First-principles data

1. TaCuNa2S4 (I-42m): PBEsol calculated electronic band gap 1.01 eV
2. CoZr2Si2 (C2/m), ε = -3% along [100], all other strain components zero: PBEsol calculated electronic band gap 0.00 eV
3. B3N2P (C222), pressurized to 1.5 GPa: LC-ωPBE calculated electronic band gap 7.50 eV
4. ZnPd2Mg (Cmmm): HSE06 calculated electronic band gap 0.00 eV
5. Ga2ZnSeS3 (Cm): HSE06 calculated electronic band gap 2.67 eV
6. AgMoZr2 (P4/mmm): HSE06 calculated electronic band gap 0.00 eV
7. CrB-type scandium monosilicide, pressurized to 7.5 GPa: r2SCAN-L calculated electronic band gap 0.00 eV [measured: ScSi (Cmcm) at ambient pressure: band gap = 0 eV (metallic, no gap)]
8. AgCaPO4 (I-4): AM05 calculated electronic band gap 2.41 eV
9. Ga4CdP4Te (R3m): r2SCAN calculated electronic band gap 0.30 eV
10. beta-LiAl (Fd-3m), +2.25% biaxial strain in the (110) plane, other dimensions held: BLYP calculated electronic band gap 0.00 eV [measured: unstrained LiAl (NaTl type, Fd-3m): band gap = 0 eV (metallic, no gap)]
11. Pb3Sn2Se2Te3 (R3m), -2.4% [1-100] uniaxial strain: HSE06 calculated electronic band gap 0.27 eV
12. SnPd5 (R32): HSE06 calculated electronic band gap 0.00 eV